mBEEF gives AlIn2BSb4 [#38] a volume of 28.8 A^3/atom.
HSEsol predicts that CuNO3 [R-3c] has a wavenumber of the lowest-lying optical phonon at the Brillouin zone centre (negative if imaginary) of 82.63 1/cm.